| formula | space group | system | functional | result |
|---|---|---|---|---|
| Si2CGe | Pmn21, no. 31 | biaxially strained by +0.75% in the (001) plane | PET-MAD-S 1.6 (machine-learned potential) | strain-induced change in total energy 1.073 meV atom⁻¹; mean biaxial stress (tension positive) 1.539 GPa |
| TaNbAsP | Pmm2, no. 25 | under uniaxial strain of +1.6% in the [010] direction | DFT (PBEsol) | DOS within ~0.2 eV of EF 0.151 states/eV per atom; strain-induced change in total energy 2.679 meV atom⁻¹; uniaxial stress (tension positive) 3.394 GPa |
| fluorite-type CoSi2 | - | - | DFT (PBE) | DOS within ~0.2 eV of EF 0.333 states/eV per atom; average electron speed at the Fermi level 7.628 10⁵ m/s |
| ordered CsCl0.5I0.5 | R-3m, no. 166 | - | DFT-LDA | C13 14.20 GPa; C33 19.39 GPa; C44 12.90 GPa; Poisson's ratio from the Hill-averaged bulk and shear moduli 0.325; longitudinal acoustic velocity (polycrystalline average) 2.469 km s⁻¹; aggregate shear-wave velocity VS 1.257 km s⁻¹ |